{"formula": "RbMgSb", "sg": "P4/nmm", "case": "(1 0 0)-oriented surface, d_slab = 7.3 Å", "xc": "DFT-HSE06", "VBM depth below vacuum [eV]": 3.78}
{"formula": "Tl5InS4", "sg": "C2/m", "case": "sheet, 1 layer", "xc": "DFT (LDA)", "VBM depth below vacuum [eV]": 4.63}
{"formula": "Cd3ZnS2Se2", "sg": "Amm2", "case": "(0 1 0)-oriented surface, d_slab = 15.8 Å", "xc": "WC", "VBM depth below vacuum [eV]": 4.95}
{"formula": "Cd2HgSe2Te", "sg": "Imm2", "case": "(1 0 0)-oriented surface, d_slab = 11.0 Å", "xc": "DFT-HSE06", "VBM depth below vacuum [eV]": 5.69}